Calculated properties

At the r2SCAN level, a Ti atom (bonded to 3 N at 2.08 to 2.09 Å and 2 O at 2.17 to 2.28 Å; 3.3 Å from the defect's centre; in the electrode's outer plane that the polarization points towards) at H on O's site (1.9 Å into the orthorhombic Hf0.5Zr0.5O2 from the electrode's outer plane that the polarization points towards) in a stack of orthorhombic Hf0.5Zr0.5O2 sandwiched between two TiN(111) electrodes with 5.6 extra O/nm² (remark: one small model of the interface; the oxide has a head-to-head domain wall) shows a ground-state Bader charge of Ti of 1.43 e.

According to r²SCAN on r²SCAN+rVV10 geometries, a surface Ti atom (bonded to 4 O, and to O of the adsorbate; 1.5 Å below the adsorbate-free surface's top heavy atom) beside the adsorbed product of the step OH* + tBuOH → OtBu* + H2O on hydroxylated anatase TiO2 (001) facet with 4.7 singly coordinated OH groups per nm² (surface coverage 0.78 nm⁻²) (remark: the real surface's full reconstruction is left out; the product may have lower forms) has a ground-state Bader charge of Ti of 2.27 e and a QTAIM charge of Ti in the presence of the core hole, including the hole's charge of 2.06 e.

At the r2SCAN level, Ti on Ir's site in amorphous Ir45Ta55 (mean over sites) (remark: a learned potential made the glass) shows a Bader partial charge of titanium of 1.30 e, a Bader volume of Ti of 9.7 Å3, a local magnetic moment of Ti of 0 μB and a distance from Ti to its nearest neighbor of 2.52 Å.

At the r²SCAN on r²SCAN+rVV10 geometries level, a Ti atom (bonded to 4 Cl, and to As of the surface) of intact adsorbed TiCl4 on GaAs(110) (clean surface) (surface coverage 0.74 nm⁻²) (remark: less sure, as electrons probably drifted into a level that the hole pulls down) shows a QTAIM charge of Ti in the presence of the core hole, including the hole's charge of 1.51 e and an increase in the adsorbate's Bader electron population with the core hole (an overestimate of the charge transfer) of 0.84.